DFT results

Q: What does r²SCAN+rVV10 + transition-state theory with a kT/h prefactor give for Si DB with Si_2O backbonding near the interface of HfO2/SiO2/Si(001) (0.5 Å into the Si from interface 4, the lower (001) face of Si against SiO2, total charge 0, reaction: Si-H + H′2 → Si-H′ + HH′) (remark: one path at one site in one model; the same calculation in HSE06 missed its lab check)?
A: The common logarithm of the zero-point-corrected back-reaction rate in s⁻¹ at 125 °C is -15.8 and the common logarithm of the zero-point-corrected back-reaction rate in s⁻¹ at 400 °C is -3.9.

Q: What does HSE06 on r²SCAN geometries give for an O atom (bonded to 2 In, 1 Ga and 1 Zn; 3.84 Å from the defect) at an O vacancy (charge 0; the missing O was bonded to 1 In and 3 Zn; nearest metals In at 1.7 Å, Zn at 2.0 Å, Zn at 2.3 Å, Zn at 2.5 Å and Zn at 3.4 Å) in a-InGaZnO (In:Ga:Zn = 3:1:2) (remark: such values missed their lab check; a learned potential made the glass; it may ionize in a larger cell)?
A: The oxygen-17 quadrupolar coupling C_Q is 3.29 MHz.

Task: estimate the r2SCAN meta-GGA result for the intrinsic stacking fault on (111) in GaSb (space group F-43m).
Answer: fault energy per unit area 48.8 mJ/m² and unrelaxed fault energy 50.2 mJ/m²

Task: estimate the TASK on r²SCAN geometries result for GaN (P63mc) with Mg on 6.25% of the Ga sites (2.7×10²¹ cm⁻³) (periodic array of neutral dopants, at the undoped r2SCAN lattice, no spin-orbit coupling) (remark: not checked against measurements; the Fermi level is uncertain).
Answer: ε_v − ε_F 0.177 eV and distance of the Fermi level below the bottom of the conduction band 3.258 eV

Q: What does rev-vdW-DF2//r²SCAN+rVV10 give for the reaction OH* + BuNH2 → C4H10N* + H2O (BuNH2 = butylamine) on amorphous SiO2 with 4.1×10¹⁴ OH/cm² (1.45 nm² cell) (remark: not checked against measurements; one patch of a glass that a learned potential made; the gaseous product is hardly bound there; the slab has a lower form)?
A: The ΔE_rxn (separated reactants → adsorbed products) is 0.22 eV.

Task: estimate the r²SCAN+rVV10 on rescaled rev-vdW-DF2 geometries result for O migration (inward) at C54 TiSi2(111) (Si termination) (axes a < b < c, the most weakly bound atom of an adsorbed layer of 10.3 O atoms/nm² (7 per cell), with the others left on the surface, from its most stable site on the surface to that up to 2.15 Å deep) (remark: not checked against measurements; the clean surface is partly reconstructed; metastable, as a structure with one of the layer's atoms under the surface lies lower).
Answer: overall classical barrier height (ZPE excluded) 3.00 eV

Task: estimate the a collision-limit estimate on ωB97M(2)//PBE0-D3(BJ) result for the gas-phase reaction Sn(OSiMe3)4 → Sn(OSiMe3)3 + OSiMe3 (remark: not checked against measurements).
Answer: common logarithm of an upper bound on the high-pressure-limit rate constant in s⁻¹ at 200 °C -24.8, common logarithm of an upper bound on the high-pressure-limit rate constant in s⁻¹ at 300 °C -16.9 and common logarithm of an upper bound on the high-pressure-limit rate constant in s⁻¹ at 400 °C -11.4

Task: estimate the ωB97X-D3(BJ) result for the HfCl4 + CH3OH → Hf(CH3O)Cl3 + HCl protolysis transition state in the gas phase (singlet path).
Answer: magnitude of the imaginary vibrational frequency 354 1/cm and Hirshfeld partial charge summed over the first reactant's atoms -0.03 e

Task: estimate the r²SCAN+rVV10 result for clean α-Al2O3(0001) with an adsorbed O atom (coverage 0.73 per nm²).
Answer: surface preparation energy (distortion to the adsorption geometry) 0.73 eV, interaction energy of the strained adsorbate and surface in the distortion/interaction analysis -2.77 eV, nonlocal correlation contribution to the adsorption energy (dispersion) -0.08 eV, ΔZPE of adsorption 0.08 eV and highest harmonic ν̃ of the adsorbate 916 1/cm

Task: estimate the r²SCAN+rVV10 result for Ru_5 cluster on 1L-WS2 (lowest flat-lying form) (remark: the flat form isn't level).
Answer: min. d(Ru–Ru), intracluster 2.38 Å, shortest bond length to surface S 2.16 Å, cluster net charge from Bader analysis 0.90 e, m_s of the cluster (Hirshfeld, net) 5.4 μ_B and cluster adhesion energy referenced to the unrelaxed gas-phase cluster in its supported shape (positive means bound) 5.29 eV

Task: estimate the DFT (PBEsol) result for B19 RhMo (r2SCAN structure, axes b < a < c) (remark: the lattice has imaginary phonons at 295 K in one or more functionals).
Answer: areal ballistic conductance for transport normal to the (111) plane 1.25 ×10¹⁵ S/m²

Q: What does binary-encounter-Bethe (BEB) theory on Hartree-Fock orbitals with an ωB97M-V threshold give for gaseous PtO3 (name: platinum trioxide) (remark: not checked against measurements; its ionization threshold is unsure; Hartree-Fock's electronic state may differ from DFT's)?
A: The 12 eV total electron ionisation (EI) cross-section is 0.0318 Å², the 15 eV total electron ionisation (EI) cross-section is 0.373 Å², the 20 eV total electron ionisation (EI) cross-section is 1.55 Å², the 30 eV total electron ionisation (EI) cross-section is 4.03 Å², the 50 eV total electron ionisation (EI) cross-section is 6.57 Å² and the 70 eV total electron ionisation (EI) cross-section is 7.53 Å².

Task: estimate the rev-vdW-DF2 result for the splitting of surface-bound MoF into adsorbed molybdenum and fluorine atoms on Si-terminated Mo3Si(110) (remark: this method missed its lab check; the saddle has no imaginary mode on a rigid slab; an earlier saddle may be higher).
Answer: barrier height from the adsorbed reactant to the transition state 1.07 eV

Task: estimate the r2SCAN meta-GGA result for an O atom (bonded to 1 In and 2 Ga; 2.79 Å from the defect) at interstitial H (charge -1; as H on metal; nearest metals In at 1.9 Å, In at 2.0 Å, Zn at 2.8 Å, In at 2.9 Å and Ga at 3.2 Å) in a-InGaZnO (In:Ga:Zn = 1:4:1) (remark: such values missed their lab check; a learned potential made the glass; usually not the lowest form at this charge).
Answer: oxygen-17 quadrupolar coupling C_Q 4.61 MHz and quadrupole asymmetry parameter η 0.34

Task: estimate the scalar-relativistic r²SCAN result for a free pair of neutral yttrium and rhodium atoms (lowest electronic state found, relative to the separate atoms) (remark: not checked against measurements).
Answer: pair potential V(r) at r = 1.3 Å 37.71 eV, pair potential V(r) at r = 1.4 Å 20.60 eV, pair potential V(r) at r = 1.5 Å 9.881 eV, pair potential V(r) at r = 1.6 Å 3.268 eV, pair potential V(r) at r = 1.8 Å -3.016 eV and pair potential V(r) at r = 2 Å -4.848 eV

Task: estimate the LC-ωPBE-D3(BJ)/SMD//B3LYP-D4 result for the aqueous cleavage of the Si-C bond of SiF-CH2 at a corner of the cage Si4(CH2)6, whose other corners bear H (a cluster model of SiC) by HF (3 further explicit waters, etchant at 1 mol/L, associative path) (remark: this method missed its lab check).
Answer: Δ‡G at 25 °C (greatest increase from the reactants or any preceding local minimum) 185.7 kJ/mol and base-10 logarithm of the per-bond Eyring rate in s⁻¹ at 25 °C and an etchant concentration of 1 mol L⁻¹ -19.7